| compound | space group | method | average volume per atom [A^3/atom] |
|---|---|---|---|
| Hg$_{2}$Ge$_{2}$P$_{3}$Sb | C2 | PET-MAD-S 1.6 (machine-learned potential) | 24.4 |
| NbW3S2Se6 | P3m1 | GFN1-xTB (tight binding) | 18.1 |